When a (100) slab of yttrium tantalate (P2_1, monoclinic) (15.3 Å film) is calculated with PBE (remark: doubtful: it includes the strain energy of another functional's geometry), the surface energy is 1.05 J m⁻².
We ran PET-MAD-S 1.6 (machine-learned potential) on the (001) surface of Fe (Fm-3m) (11.9 Å film) and found that its surface energy is 3.63 J m⁻². Measurements on Fe (δ, Im-3m) find a mean surface energy of 2.22 J/m² (high temperature, printed temperature unit doubtful).
When a (11-20) slab of lithium arsenide (P6/mmm, hexagonal) (9.0 Å film) is calculated with PET-OMAD-S+D3(BJ) (machine-learned potential), the surface energy is 0.78 J m⁻².
When the (001) surface of Ti2NbN3 (I4/mmm) (6.4 Å film) is calculated with LDA (VWN) (remark: doubtful: it includes the strain energy of another functional's geometry), the surface energy is 1.85 J m⁻².
When a (010) slab of ordered PbS0.6Se0.4 (Immm, orthorhombic) (9.2 Å film) is calculated with PBEsol (remark: doubtful: it includes the strain energy of another functional's geometry), the surface energy is 0.30 J m⁻².
When the (010) surface of ZrTiSi2 (P21/m) (7.4 Å film) is calculated with LDA (remark: doubtful: it includes the strain energy of another functional's geometry), the surface energy is 2.19 J m⁻².
We ran PW91 on the (0001) surface of α-Ti (P63/mmc) (6.9 Å film) (remark: doubtful: it includes the strain energy of another functional's geometry) and found that its surface energy is 2.13 J m⁻². In experiments on Ti (P63/mmc), the mean surface energy is 1.7 J/m².
When a (100) slab of W2MoSi6 (C2/m, monoclinic) (7.8 Å film) is calculated with PET-OMat-S (machine-learned potential), the surface energy is 2.21 J m⁻².
When a (110) slab of bcc indium (10.5 Å film) is calculated with PW91 (remark: doubtful: it includes the strain energy of another functional's geometry), the surface energy is 0.25 J m⁻². Experiment gives In (I4/mmm) a mean surface energy of 0.674 J/m² (high temperature, near melting point).
We ran PET-OMAD-S (machine-learned potential) on a (100) slab of InGaAl2N4 (I-4, tetragonal) (4.5 Å film) and found that its surface energy is 2.21 J m⁻².
We ran PET-OMat-S (machine-learned potential) on the (100) surface of In3GaTe4 (I-42m) (16.4 Å film) and found that its surface energy is 0.10 J m⁻².
When a (10-10) slab of rubidium hexafluorostannate (P-3m1, trigonal) (21.4 Å film) is calculated with PBE, the surface energy is 0.16 J m⁻².
When a (001) slab of rutile ruthenium(IV) oxide (6.2 Å film) is calculated with PBE, the surface energy is 1.61 J m⁻².
When a (010) slab of MgLa2TiO6 (P2_1/c, monoclinic) (8.4 Å film) is calculated with revPBE (remark: doubtful: it includes the strain energy of another functional's geometry), the surface energy is 0.95 J m⁻².
We ran PBEsol on a (11-20) slab of Cd3SSe2 (P-3m1, trigonal) (7.9 Å film) and found that its surface energy is 0.54 J m⁻².
When a (11-20) slab of ordered Cd0.5Zn0.5O (R3m, rhombohedral) (3.4 Å film) is calculated with PBE, the surface energy is 0.50 J m⁻².
When a (110) slab of ordered Si0.5Sn0.25Ge0.25 (P4/mmm, tetragonal) (13.6 Å film) is calculated with r2SCAN (remark: doubtful: it includes the strain energy of another functional's geometry), the surface energy is 0.44 J m⁻².
We ran PBE on the (010) surface of SnGeSb2Te5 (Cm) (9.1 Å film) (remark: doubtful: it includes the strain energy of another functional's geometry) and found that its surface energy is 0.19 J m⁻².
We ran PBE on the (11-20) surface of In5P3As2 (R3m) (6.4 Å film) and found that its surface energy is 0.55 J m⁻².
When a (001) slab of GeSi2N4 (P2_1/m, monoclinic) (13.6 Å film) is calculated with CHGNet 0.3.0+D3(BJ) (machine-learned potential), the surface energy is 1.98 J m⁻².
We ran SCAN on a (100) slab of ferroelectric orthorhombic hafnia (10.4 Å film) (remark: doubtful: it includes the strain energy of another functional's geometry) and found that its surface energy is 1.54 J m⁻².
When a (100) slab of lutetium nickel borocarbide (I4/mmm, tetragonal) (7.0 Å film) is calculated with MACE-MPA-0 (machine-learned potential), the surface energy is 2.03 J m⁻².
When a (010) slab of Cd5HgS6 (Cm, monoclinic) (6.3 Å film) is calculated with r2SCAN, the surface energy is 0.48 J m⁻².
When the (110) surface of InGa2P3 (Cmc21) (7.7 Å film) is calculated with PBEsol, the surface energy is 0.68 J m⁻².
We ran r2SCAN on the (100) surface of TiAg (P4/nmm) (7.1 Å film) and found that its surface energy is 1.81 J m⁻².
When a (100) slab of InGaSTe (Pmn2_1, orthorhombic) (6.1 Å film) is calculated with LDA, the surface energy is 0.67 J m⁻².
When a (100) slab of FeNiB2 (Pmn2_1, orthorhombic) (9.2 Å film) is calculated with LDA (remark: doubtful: it includes the strain energy of another functional's geometry), the surface energy is 3.59 J m⁻².
When a (110) slab of chalcopyrite copper indium sulfide (9.7 Å film) is calculated with PBE (remark: doubtful: it includes the strain energy of another functional's geometry), the surface energy is 0.40 J m⁻².
When the (110) surface of SiSe2 (I-42d) (6.0 Å film) is calculated with AM05 (remark: doubtful: it includes the strain energy of another functional's geometry), the surface energy is 0.46 J m⁻².
We ran PET-OMat-S+D3(BJ) (machine-learned potential) on a (11-20) slab of HgZn2Te3 (P3m1, trigonal) (4.4 Å film) and found that its surface energy is 0.31 J m⁻².
We ran PBE on a (001) slab of rock-salt hafnium nitride (20.4 Å film) and found that its surface energy is 1.45 J m⁻².
When a (11-20) slab of 2H-gallium antimonide (10.7 Å film) is calculated with LDA, the surface energy is 0.58 J m⁻².